Calculated properties

According to HSE06 hybrid DFT, interstitial F in amorphous In-Ga oxide (In:Ga = 1:5) (mean over sites) (remark: a learned potential made the glass; not checked against measurements; a lower hop is often missed; one hop doesn't show how mobile it is) has a minimum Ea for a single F hop (q = -1) of 0.91 eV.
According to HISS, amorphous indium gallium zinc oxide (In:Ga:Zn = 2:1:2 in atomic ratio) with interstitial oxygen (averaged across sites) (remark: a learned potential made the glass; not checked against measurements; it may sooner change its charge at most sites; a lower hop is often missed) has a lowest single-hop barrier (charge 0, the O-O bond passes to another pair of O) of 1.74 eV.
At the HISS level, interstitial N2 in low-density a-InGaZnO4 (5.24 g/cm³) (mean across sites adjacent to voids) (remark: a learned potential made the glass; not checked against measurements; a lower hop is often missed; one hop doesn't show how mobile it is; the sites that gave a value needn't be typical) shows a minimum activation energy for a single N2 diffusion jump in the 0 charge state of 1.87 eV.
At the HSE06 hybrid DFT level, amorphous indium gallium zinc oxide (In:Ga:Zn = 1:1:4 in atomic ratio) with interstitial oxygen (averaged across sites) (remark: a learned potential made the glass; not checked against measurements; it may sooner change its charge at some sites; a lower hop is often missed) shows a lowest single-hop barrier (charge -2, the spare oxide ion moves on) of 0.71 eV.
According to r2SCAN meta-GGA, the N2 interstitial in amorphous Ga-Zn oxide with a cation ratio of Ga:Zn = 1:1 (mean across sites adjacent to voids) (remark: a learned potential made the glass; not checked against measurements; a lower hop is often missed; one hop doesn't show how mobile it is) has a minimum activation energy for a single N2 diffusion jump in the 0 charge state of 1.49 eV.
According to HISS, oxygen interstitial (O_i) in amorphous In-Zn oxide with In:Zn = 1:1 (averaged across sites) (remark: a learned potential made the glass; not checked against measurements; it may sooner change its charge at most sites; a lower hop is often missed) has a lowest single-hop barrier (charge 0, the O-O bond passes to another pair of O) of 1.89 eV.
According to HISS, the O2 interstitial in amorphous Ga-Zn oxide with a cation ratio of Ga:Zn = 1:2 (mean across sites adjacent to voids) (remark: a learned potential made the glass; not checked against measurements; it may sooner change its charge at most sites; a lower hop is often missed; one hop doesn't show how mobile it is; the sites that gave a value needn't be typical) has a minimum activation energy for a single O2 diffusion jump in the 0 charge state of 1.58 eV.
According to r2SCAN meta-GGA, chlorine interstitial (Cl_i) in amorphous In-Zn oxide with In:Zn = 5:1 (averaged across sites) (remark: a learned potential made the glass; not checked against measurements; a lower hop is often missed; one hop doesn't show how mobile it is) has a minimum Ea for a single Cl hop (q = -1) of 1.29 eV.
According to HSE06 hybrid DFT, hydrogen interstitial (H_i) in amorphous In-Sn oxide with In:Sn = 9:1 (averaged across sites) (remark: a learned potential made the glass; not checked against measurements) has a minimum activation energy for a single proton jump to another O, charge state +1 of 0.60 eV.
At the HSE06 hybrid DFT level, interstitial O in amorphous In-Ga oxide (In:Ga = 1:1) (mean over 5 sites with 2 In + 2 Ga around the defect's anion) (remark: a learned potential made the glass; not checked against measurements; it may sooner change its charge at some sites; a lower hop is often missed) shows a lowest single-hop barrier (charge -2, the spare oxide ion moves on) of 1.01 eV.
According to HSE06 hybrid DFT, missing oxygen atom in amorphous In-Hf oxide with an In-to-Hf atomic ratio of 5:1 (7-site average, 3 In + 1 Hf around O) (remark: a learned potential made the glass; not checked against measurements) has an Em,min for one vacancy hop, q = +2 of 0.44 eV.
At the HSE06 (relaxed in HSE06) level, an O vacancy holding two H in amorphous In-Ga-Zn oxide (In:Ga:Zn = 3:1:2) (mean over sites) (remark: a learned potential made the glass; not checked against measurements) shows a ΔE‡ of the lowest-barrier H hop among metals, defect charge 0 of 0.63 eV.
At the HSE06 hybrid DFT level, an O vacancy in amorphous In-Mg oxide (In:Mg = 5:1) (mean over 7 sites with 4 In around the O site) (remark: a learned potential made the glass; not checked against measurements) shows an Em,min for one vacancy hop, q = +2 of 0.59 eV.
At the HSE06 hybrid DFT level, interstitial H in amorphous Sn-Zn oxide (Sn:Zn = 2:1) (mean over sites) (remark: a learned potential made the glass; not checked against measurements) shows a minimum activation energy for a single proton jump to another O, charge state +1 of 0.62 eV.
According to HSE06 hybrid DFT, amorphous indium gallium zinc oxide (In:Ga:Zn = 2:2:1 in atomic ratio) with interstitial fluorine (mean over 4 sites with 2 In + 1 Zn around the defect's anion) (remark: a learned potential made the glass; not checked against measurements; a lower hop is often missed; one hop doesn't show how mobile it is) has a minimum Ea for a single F hop (q = -1) of 1.27 eV.
At the r2SCAN meta-GGA level, amorphous indium gallium zinc oxide (In:Ga:Zn = 4:1:1 in atomic ratio) with interstitial chlorine (averaged across sites) (remark: a learned potential made the glass; not checked against measurements; a lower hop is often missed; one hop doesn't show how mobile it is) shows a minimum Ea for a single Cl hop (q = -1) of 1.64 eV.
According to HSE06 (relaxed in HSE06), interstitial H in amorphous In-Nb oxide (In:Nb = 5:1) (mean over sites) (remark: a learned potential made the glass; not checked against measurements; only 4 of 12 sites gave a value; in r2SCAN it would probably ionise first at some sites) has a minimum one-step migration barrier of H from a metal cation to a lattice oxygen, giving OH, in the -1 charge state of 0.95 eV.
At the DD-PBE0 level, F on O's site in amorphous In-Ga-Zn oxide (In:Ga:Zn = 10:1:1) (mean over sites) (remark: a learned potential made the glass; not checked against measurements; a lower hop is often missed; one hop doesn't show how mobile it is; the sites that gave a value needn't be typical) shows a minimum Ea for a single F hop (q = +1) of 1.75 eV.
At the HSE06 (relaxed in HSE06) level, amorphous indium gallium zinc oxide (In:Ga:Zn = 1:3:2 in atomic ratio) with interstitial fluorine (averaged across sites) (remark: a learned potential made the glass; not checked against measurements; a lower hop is often missed; one hop doesn't show how mobile it is) shows a minimum Ea for a single F hop (q = -1) of 1.13 eV.
According to r2SCAN meta-GGA, an interstitial N2 molecule in amorphous Ga-Zn oxide (Ga:Zn = 1:5) (mean over sites beside voids) (remark: a learned potential made the glass; not checked against measurements; a lower hop is often missed; one hop doesn't show how mobile it is) has a minimum activation energy for a single N2 diffusion jump in the 0 charge state of 1.48 eV.
At the HISS level, an interstitial N2 molecule in amorphous In-Zn oxide (In:Zn = 1:2) (mean over sites beside voids) (remark: a learned potential made the glass; not checked against measurements; a lower hop is often missed; one hop doesn't show how mobile it is) shows a minimum activation energy for a single N2 diffusion jump in the 0 charge state of 1.77 eV.
At the r2SCAN meta-GGA level, the N2 interstitial in amorphous Ga-Zn oxide with a cation ratio of Ga:Zn = 5:1 (mean across sites adjacent to voids) (remark: a learned potential made the glass; not checked against measurements; a lower hop is often missed; one hop doesn't show how mobile it is) shows a minimum activation energy for a single N2 diffusion jump in the 0 charge state of 1.78 eV.
According to HSE06 hybrid DFT, hydrogen interstitial (H_i) in amorphous In-Ta oxide with In:Ta = 5:1 (average, 3 sites, each with 1 In + 1 Ta around it) (remark: a learned potential made the glass; not checked against measurements; in r2SCAN it would probably ionise first at most sites) has a ΔE‡ of the lowest-barrier H hop among metals, defect charge -1 of 0.99 eV.
According to HISS, Cl on O's site in amorphous In-Zn oxide (In:Zn = 1:3) (mean over sites) (remark: a learned potential made the glass; not checked against measurements; a lower hop is often missed; one hop doesn't show how mobile it is) has a minimum Ea for a single Cl hop (q = +1) of 2.02 eV.